PBE run on MnFe₃Co₄P₄ (No. 6) finished: DOS within ~0.4 eV of EF = 0.624 states/eV per atom, spin polarization near EF = -43.13 %, highest spin magnetic moment among all atomic sites = 2.462 μB
PBE run on Sn₃Si₂Ge₃ (No. 8) finished: DOS within ~0.4 eV of EF = 0.180 states/eV per atom, ΔH_mix relative to Sn₃Ge₅ (Cm) and Sn₃Si₅ (Cm) = -1.673 meV/atom
r2SCAN run on HfMoCN (No. 156) finished: DOS within ~0.4 eV of EF = 0.367 states/eV per atom
rSCAN run on vanadium trifluoride (VF₃) (No. 167) finished: DOS within ~0.4 eV of EF = 0.362 states/eV per atom, spin polarization near EF = 100 %, highest spin magnetic moment among all atomic sites = 1.568 μB
PBE+D3(BJ) run on Pt₂SSe₂Te (No. 6), bismuth substituting for selenium (site 1 of 2), 25% Bi doping finished: DOS within ~0.4 eV of EF = 0.261 states/eV per atom
WC run on Zr₂In₂CN₃ (No. 123) finished: DOS within ~0.4 eV of EF = 0.173 states/eV per atom
r2SCAN run on MoIrCuAl₆ (No. 8), gold substituting for copper, sublattice concentration 1/4 finished: DOS within ~0.4 eV of EF = 0.425 states/eV per atom
optB88-vdW run on LiPtAl₂ (No. 225), neutral antisite aluminum on the lithium sublattice, 32-atom host supercell finished: DOS within ~0.4 eV of EF = 0.209 states/eV per atom
PBEsol run on HfMoN₂ (No. 187) finished: DOS within ~0.4 eV of EF = 0.533 states/eV per atom
LDA run on Cu₂Mn₂AsSb (No. 99) finished: DOS within ~0.4 eV of EF = 0.410 states/eV per atom, spin polarization near EF = -0.83 %, highest spin magnetic moment among all atomic sites = 3.699 μB
vdW-DF run on A15 Nb3Ga (Pm-3n) finished: DOS within ~0.4 eV of EF = 1.237 states/eV per atom
PBE run on zirconium(III) nitride (ZrN) (No. 194), hafnium substituting for zirconium, 25% Hf doping finished: DOS within ~0.4 eV of EF = 0.285 states/eV per atom